Computed values

Q: What does transition-state theory on rev-vdW-DF2//r2SCAN+rVV10 (no better than guessing on published processes) give for the initial uptake of triisobutylaluminium with no inhibitor on clean W(110) vs. a-Si₃N₄ bearing 4.3 NH₂/nm² and 4.3 NH/nm² (precursor supplied at 10 Pa) (remark: this method missed its lab check on sticking probabilities; first steps on ideal surfaces, not a film's selectivity; one patch of a glass that a learned potential made; the limits are for a further step that takes 1 s or no time; the slab has a lower form; this approach missed its lab check on selectivity; uptake on Si3N4 is rough; uptake on W(110) may be too high)?
A: The lower limit of log10 of the uptake rate on W(110) over that on Si3N4 (250 °C) is 0.0 and the upper limit of log10 of the uptake rate on W(110) over that on Si3N4 (250 °C) is 3.5.